DFT results

| Formula | Symmetry | Case | Theory | 50% thermal conductivity accumulation frequency [1/cm] | 90% thermal conductivity accumulation frequency [1/cm] |
|---|---|---|---|---|---|
| TaS4 | C2/c | at 600 K | r2SCAN+rVV10 | 37 | 103 |
| CdCa2P2 | Cmc21 | at 300 K | DFT-r2SCAN | 42 | 156 |
| SrCa3Se4 | Cmmm | at 600 K | r2SCAN+rVV10 | 60 | 126 |
| Al2GaTe3 | C2/m | at 600 K | r2SCAN+rVV10 | 38 | 81 |
| Ba3NbP3O | Pnma | at 600 K | r2SCAN+rVV10 | 32 | 77 |
| UP2S7 | Fddd | at 300 K | r2SCAN+rVV10 | 24 | 56 |
| ZnCu2O4 | I41/amd | at 300 K | DFT-r2SCAN | 95 | 237 |
| Ca2YSbO6 | Pc | at 300 K | DFT-r2SCAN | 74 | 354 |
| SrSbO2Cl | Cmcm | at 300 K | DFT-r2SCAN | 67 | 367 |
| AlNiNd3S7 | P63 | at 600 K | DFT-r2SCAN | 37 | 85 |
| SnZn2Se4 | I-42m | at 300 K | r2SCAN+rVV10 | 37 | 71 |
| BiFeSbO6 | P-3 | at 300 K | r2SCAN+U | 50 | 174 |